We ran PBEsol on Al on In's site in zinc-blende InAs (F-43m) (neutral) (remark: the host's gap nearly or wholly closes in this functional) and found that its longitudinal force constant ΦL(Al–As) for the 4 As atoms nearest to Al is 4.8 eV/Å².